Computed values

A two-dimensional (2D) nanosheet of ordered Sn$_{0.5}$Ge$_{0.5}$Te (bilayer, parallel stacking, Sn above subsurface Te) was studied in mTASK (remark: doubtful), where its WF equals 4.68 eV.